Calculated properties

We ran PBE0@PBE on orthorhombic CdSO₄ (anhydrous cadmium sulfate) (Cmcm, #63) and found that its calculated E_gap is 5.46 eV.
We ran LDA on a 2D form of Bi₂MnTe₄ (2L, parallel, top-layer Te over bottom-layer Bi) and found that its total magnetic moment per atom is 0.71 μB per atom.
When cubic AlSnZr₆ (Pm3̄, #200) is calculated with LDA, the N(E) within ~0.4 eV of E_F is 1.254 states/eV per atom.
When a 2D form of GaSb (gallium(III) antimonide) (bilayer, one layer rotated by 180°, Sb directly above Sb) is calculated with LDA, the WF is 4.47 eV.
We ran MACE-MPA-0 (machine-learned potential) on orthorhombic InSSeTa (Pmc2₁, #26) (2/2 SL) and found that its heat of formation is -0.77 eV/atom.
When ScGaAlN3 (I4mm) is calculated with PBEsol, the calculated E_gap is 0.70 eV.
When a 2D form of ordered In₀.₅Ga₀.₅S (double layer, 180° relative rotation, S facing a hollow of the other layer) is calculated with HSE06 (remark: doubtful), the ionisation energy is 6.77 eV.
When a 2D form of Bi₂SeTe₂ (180°-twisted bilayer, Te-on-Se stacking) is calculated with r²SCAN+D3(BJ), the a-axis lattice constant is 4.290 angstrom, the mean nearest-neighbour distance is 3.016 angstrom, the out-of-plane distance between the outermost atoms is 18.67 angstrom and the center-to-center interlayer distance is 11.25 angstrom.
When Li2Zn3Te4 (P-43m) is calculated with PET-OMAD-S (machine-learned potential), the heat of formation is -0.58 eV/atom.
When tetragonal Al₂Co₄TiW (P4/mmm, #123) (2/2 SL) is calculated with rSCAN (remark: doubtful: it includes the strain energy of another functional's geometry), the heat of formation is -0.35 eV/atom.
We ran PBE on monoclinic Ca₂CsRbTe₆Y₂ (C2/m, #12) (2/2 SL) and found that its electron effective mass is 0.84 mₑ.
When a 2D form of IrO₂ (iridium(IV) oxide) (parallel bilayer, O-on-O stacking) is calculated with rev-vdW-DF2, the N(E) within ~0.2 eV of E_F is 0.842 states/eV per atom and the interlayer binding energy of the bilayer is 0.217 J m⁻².